compound & system & method & remark & kinetic energy of the copper atom's motion normal to the surface at 13.99 fs into the trajectory [eV] & kinetic energy of the copper atom's motion normal to the surface at 25.69 fs into the trajectory [eV] & kinetic energy of the copper atom's motion normal to the surface at 40.74 fs into the trajectory [eV] & kinetic energy of the copper atom's motion normal to the surface at 57.29 fs into the trajectory [eV] & kinetic energy of the copper atom's motion normal to the surface at 76.2 fs into the trajectory [eV] & kinetic energy of the copper atom's motion normal to the surface at 95.81 fs into the trajectory [eV] \\
\hline
copper (111) (clean starting surface, added fluorine coverage 1.5 nm⁻²) & recoil ejection of Cu from the surface, kick along the outward normal to the Cu atom, which has 9 Cu-Cu and 1 Cu-F bonds to the surface and lies 1.40 Å below the highest atom, 0.66 nm² cell at 0 K, one trajectory after a recoil of 5.706 eV & r²SCAN molecular dynamics & may be off, as the trajectory didn't conserve energy well & 5.15 & 4.37 & 3.66 & 2.86 & 2.06 & 1.45 \\